Simulation summary

Task: estimate the r2SCAN+U shifted to the HSE06 gap result for VOF2 (P1).
Answer: n(589 nm) nearly ⊥ ab 1.66, RI at 589 nm (vibration direction 44° from b) 1.81 and real part of the refractive index at 589 nm with the electric field 44° off the a axis 2.14

Task: estimate the r2SCAN+rVV10 shifted to the HSE06 gap result for KUOS2 (P21/m).
Answer: real part of the refractive index at 589 nm with the electric field 30° off the a axis 1.98, 589 nm refractive index for polarization 46° off the c-axis 2.12 and nb(589 nm) 2.27

Q: What does r2SCAN shifted to the HSE06 gap give for Li5CuSe3 (C2/c)?
A: The refractive index at 589 nm normal to the bc plane is 2.25, the nb(589 nm) is 2.28 and the refractive index along the c axis at 589 nm is 2.33.

Task: estimate the r2SCAN+rVV10 shifted to the HSE06 gap result for Rb2CdI2Cl2 (Ama2).
Answer: na(589 nm) 1.85, nb(589 nm) 1.77 and refractive index along the c axis at 589 nm 1.82

Task: estimate the r2SCAN shifted to the HSE06 gap result for triclinic Gd2Si2O7.
Answer: 589 nm refractive index for polarization 36° off the c-axis 1.77, RI at 589 nm (vibration direction 19° from b) 1.78 and real part of the refractive index at 589 nm with the electric field 37° off the a axis 1.80

Task: estimate the r2SCAN+U shifted to the HSE06 gap result for FeTiO3 (Cmcm).
Answer: na(589 nm) 1.95, nb(589 nm) 2.08 and refractive index along the c axis at 589 nm 1.97
Experimentally, FeTiO3 (ilmenite, R-3) has a refractive index of 2.7 (at 589 nm, in the basal plane).

Q: What does r2SCAN+U shifted to the HSE06 gap give for Sr4MnTiO8 (Cmmm)?
A: The na(589 nm) is 2.17, the nb(589 nm) is 2.20 and the refractive index along the c axis at 589 nm is 2.17.

Task: estimate the r2SCAN+rVV10 shifted to the HSE06 gap result for Sb6O5F8 (P1).
Answer: n(589 nm, E nearly ⊥ ac) 1.87, 589 nm refractive index for polarization 26° off the c-axis 1.88 and real part of the refractive index at 589 nm with the electric field 11° off the a axis 1.97